First-principles data

| compound | case | theory | result |
|---|---|---|---|
| gaseous WF5(OEt) | name: ethoxopentafluorotungsten | ωB97M-V without VV10//ωB97X-D3(BJ) | permanent dipole moment 4.93 D |
| gaseous Ti(NMe2)3(Me-amd) | Me-amd: N,N'-dimethylacetamidinato | PBE0-D3(BJ) | dipole moment μ 2.62 D; ε<sub>HOMO</sub> -5.40 eV; calculated HOMO–LUMO gap 5.00 eV; ZPE 986.7 kJ mol⁻¹; standard absolute molar entropy, 298 K 682 J/(mol K); strongest IR band position (harmonic) 2960 1/cm |